Simulation summary

inverse perovskite La3InO
functional: HSE06 hybrid DFT
bulk modulus: 71 GPa

ScTi5 (space group P-62m)
functional: HSE06 hybrid DFT
bulk modulus: 110 GPa

LaYInGa (space group P4mm)
functional: DFT (PBEsol)
bulk modulus: 62 GPa

Ca2ZnO3 (space group Immm)
functional: SevenNet-l3i5 (machine-learned potential)
bulk modulus: 98 GPa

ordered Sc0.5Al0.5N (space group R-3m)
functional: PET-OMAD-S (machine-learned potential)
bulk modulus: 223 GPa

Mg2Ni4AsP3 (space group Amm2)
functional: PET-OMat-S (machine-learned potential)
bulk modulus: 122 GPa

KGaPo2 (space group I4/mcm)
functional: PET-MAD-S 1.6 (machine-learned potential)
bulk modulus: 21 GPa

La2GaTe (space group Cmcm)
functional: PET-MAD-S 1.6 (machine-learned potential)
bulk modulus: 50 GPa

Ca4GeTe5 (space group I4/mmm)
functional: DFT (PBEsol)
bulk modulus: 43 GPa

La3ScO (space group Pm-3m)
functional: DFT-LDA
bulk modulus: 68 GPa

Ba2SrSeO6 (space group Fm-3m)
functional: r2SCAN meta-GGA
bulk modulus: 117 GPa

CrHfWN3 (space group P3m1)
functional: DFT (PBEsol)
bulk modulus: 326 GPa

ordered InP0.25As0.75 (space group P3m1)
functional: GFN1-xTB (tight binding)
bulk modulus: 56 GPa

NaCuHgGeSSe3 (space group P1)
functional: DFT (PBEsol)
bulk modulus: 43 GPa

ZrVNiSi3 (space group Amm2)
functional: HSE06 hybrid DFT
bulk modulus: 153 GPa

AgCu (space group P4/mmm)
functional: HSE06 hybrid DFT
bulk modulus: 103 GPa

Ni5Sn (space group Cmmm)
functional: DFT (PBEsol)
bulk modulus: 203 GPa

VReP2 (space group P-3m1)
functional: DFT (PBEsol)
bulk modulus: 230 GPa

Ba2SrPbTe3S (space group Pm)
functional: PET-MAD-S 1.6 (machine-learned potential)
bulk modulus: 33 GPa

HfPtPd2 (space group P4/mmm)
functional: vdW-DF2
bulk modulus: 153 GPa

CsLiSeO4 (space group F-43m)
functional: MACE-MPA-0+D3(BJ) (machine-learned potential)
bulk modulus: 31 GPa

CdHg2ZnTe3S (space group Pm)
functional: Stillinger-Weber (force field)
bulk modulus: 50 GPa

V2CSn (space group R-3m)
functional: DFT (PBEsol)
bulk modulus: 141 GPa

Ag2CuAsS4 (space group I-42m)
functional: DFT-LDA
bulk modulus: 77 GPa

La2SrSnO6 (space group R-3)
functional: DFT-LDA
bulk modulus: 104 GPa

ordered Mg0.6Zn0.4O (space group R-3m)
functional: MACE-MPA-0 (machine-learned potential)
bulk modulus: 159 GPa

AuInSn (space group Pmn2_1)
functional: MACE-MPA-0 (machine-learned potential)
bulk modulus: 49 GPa

AgAl3P2Te2 (space group P-4m2)
functional: PET-MAD-S 1.6 (machine-learned potential)
bulk modulus: 60 GPa

BeCdSi2As4 (space group I-4)
functional: PET-OMAD-S (machine-learned potential)
bulk modulus: 71 GPa

ordered ZnSe0.75Te0.25 (space group Cm)
functional: DFT (PBEsol)
bulk modulus: 60 GPa

CaScCuTe3 (space group Cmcm)
functional: PET-OMAD-S (machine-learned potential)
bulk modulus: 44 GPa

K5AuIBr3 (space group Cm)
functional: PET-OMAD-S (machine-learned potential)
bulk modulus: 12 GPa